the gas-phase reaction ZnCl(OSiMe3) → ZnCl + OSiMe3 by a collision-limit estimate on r2SCAN-D4//PBE0-D3(BJ) (remark: not checked against measurements) → log10 of an upper bound on the high-pressure rate constant in s⁻¹ (200 °C) -26.3, log10 of an upper bound on the high-pressure rate constant in s⁻¹ (300 °C) -18.5, log10 of an upper bound on the high-pressure rate constant in s⁻¹ (400 °C) -13.0
the gas-phase reaction InCl3(OH2) → InCl3 + H2O by ωB97M(2)//PBE0-D3(BJ) (remark: this method missed its lab check) → bond dissociation enthalpy at 298 K 79.3 kJ/mol
Al-doped (10-12)[1-210] symmetric tilt grain boundary in hcp Ru, Ru-site substitution, solute areal density 2.92 nm⁻² by PBEsol + Landauer transport (remark: the same calculation in r2SCAN missed its lab check on pure metals' clean boundaries; may not be converged) → specific resistance added to the clean boundary's 0.038 fΩ m², specific resistance 0.582 fΩ m², mean electron reflection probability 50.2 %, Landauer conductance per area 0.8616 ×10¹⁵ S/m²
Al substituting for Co at the Σ9 (221)[1-10] symmetric tilt grain boundary in fluorite CoSi2, one solute atom per 1.27 nm² by RPBE (remark: not checked against measurements; the fracture surfaces are metastable) → Rice-Wang change in the work of separation per solute atom (negative if embrittling) (solute at its most stable site on either fracture surface) -0.83 eV
monoclinic hafnia, Mn substitutional on Hf (Mn<sub>Hf</sub>), charge +1, spin 2, about C1 symmetry, nucleus: O with 1 Mn at 1.84 Å and 2 Hf at 2.09 to 2.15 Å, 1.84 Å from the atom with the most spin by r2SCAN on HSE06 geometries (remark: the ground state is unsure; in a test radical the isotropic part was over 25% off the all-electron value) → isotropic ¹⁷O hyperfine coupling a -1.21 MHz, axial ¹⁷O hyperfine coupling b (A∥ = a + 2b) 3.13 MHz
dissociative electron capture by gaseous HfF<sub>4</sub>(C<sub>2</sub>H<sub>4</sub>) to form the HfF<sub>4</sub>⁻ anion and neutral C<sub>2</sub>H<sub>4</sub> by r2SCAN-D4//ωB97X-D3(BJ) (remark: not checked against measurements) → thermochemical threshold energy at 0 K -0.07 eV
bond scission of adsorbed Mo(OH)Cl<sub>4</sub> that gives MoOCl<sub>4</sub>* and H* on molybdenum (321) by harmonic transition-state theory on rev-vdW-DF2 (remark: this method missed its lab check on barriers) → log10 of the forward rate constant in s⁻¹ (200 °C) 6.6, log10 of the forward rate constant in s⁻¹ (300 °C) 7.8, log10 of the forward rate constant in s⁻¹ (400 °C) 8.7, log10 of the backward rate constant in s⁻¹ (300 °C, per site at unit coverages) -2.6
reaction Rh(acac)(CO)2* → Rh(CO)2* + acac* on Rh(111) precovered with 3.8 NH per nm², 1.57 nm² cell, acac: acetylacetonate by harmonic transition-state theory on optB88-vdW//rev-vdW-DF2 (remark: the same calculation in rev-vdW-DF2 missed its lab check on clean surfaces' barriers; may be too fast, as any rise to the separated fragments isn't counted) → log10 of the forward rate constant in s⁻¹ (200 °C) 3.9, log10 of the forward rate constant in s⁻¹ (300 °C) 5.7, log10 of the forward rate constant in s⁻¹ (400 °C) 7.0, log10 of the reaction probability per collision from the gas (300 °C, if the layer doesn't block it) 0.0
NH<sub>2</sub>/NH-terminated amorphous Si<sub>3</sub>N<sub>4</sub> (4.3 NH<sub>2</sub>/nm², 4.3 NH/nm²), reaction N-H* + WF6 → N-WF5* + HF, 1.16 nm² surface unit cell, gas-phase pressure of 10 Pa by transition-state theory on r2SCAN+rVV10 (remark: not checked against measurements; its edge-sharing tetrahedra may be unusually reactive; one patch of a glass that a learned potential made; the slab has a lower form) → Arrhenius activation energy of desorption of the gaseous product (250 °C) 0.27 eV, log10 of the prefactor of desorption of the gaseous product in s⁻¹ (250 °C) 15.4, log10 of the rate constant of desorption of the gaseous product in s⁻¹ (250 °C) 12.9
atomic chlorine on the bare NiAl(110) surface, at an adsorbate coverage of 1.08 per square nanometre by RPBE (remark: the same calculation in r2SCAN+rVV10 missed its lab check) → adsorption energy (negative if bound) -2.88 eV, adsorption energy (against half a free Cl2 molecule) -1.58 eV
gas-phase ion-pair formation e⁻ + BuPO3H2 → CH3CH2CH2CH2PO2OH⁺ (rearranged) + H⁻ + e⁻, parent molecule: butylphosphonic acid by ωB97M-V//ωB97X-D3(BJ) (remark: not checked against measurements) → thermochemical threshold energy at 0 K 11.44 eV
stack of α-In2Se3-type Ga2Se3 (fourfold side down), α-In2Se3-type Ga2Se3 (fourfold side up) and α-In2Se3-type Ga2Se3 (fourfold side down) (bottom to top) in AbBcA BcAaB AbBcA stacking, atomic planes listed from the bottom, A/B/C for anions and a/b/c for cations by rev-vdW-DF2 with spin-orbit coupling (remark: not checked against measurements) → valence band maximum relative to the vacuum above (at 0.33 of the way from Γ to M) -6.129 eV, share of the valence band maximum on layer 1 from the bottom 50 %, share of the valence band maximum on layer 2 from the bottom 49 %, share of the valence band maximum on layer 3 from the bottom 1 %, conduction band minimum relative to the vacuum above (at Γ) -5.530 eV, share of the conduction band minimum on layer 1 from the bottom 25 %
wurtzite GaN (P63mc), Ag on Ga's site, charge -2 by DFT-PBEsol → on-site force constant of Ag (softest direction) 5.5 eV/Å², on-site force constant of Ag (intermediate direction) 5.5 eV/Å², on-site force constant of Ag (stiffest direction) 7.6 eV/Å²
IrI_ad → Ir_ad + I_ad on IrAl (110) (Al/Ir termination) by r2SCAN+rVV10//rev-vdW-DF2 (remark: the same calculation in rev-vdW-DF2 missed its lab check) → activation barrier from the adsorbed reactant 0.33 eV
wurtzite AlN with Be on 16.7% of the cation sites and Si on 16.7% of the cation sites, stress-free, one quasi-random Al32Be8Si8N48 cell, single domain by hybrid DFT (HSE06) (remark: not checked against measurements) → elastic constant C11 399 GPa, elastic constant C12 127 GPa, elastic constant C13 106 GPa, elastic constant C33 386 GPa, elastic constant C44 126 GPa
calcium- and titanium-codoped wurtzite Al<sub>0.67</sub>Sc<sub>0.33</sub>N, with 2.08% and 2.08% of cation sites occupied, respectively, zero external stress, random alloy modelled by one Al<sub>30</sub>Sc<sub>16</sub>TiCaN<sub>48</sub> SQS by DFT (r2SCAN) (remark: not checked against measurements) → lattice constant a 3.285 Å, lattice constant c 5.013 Å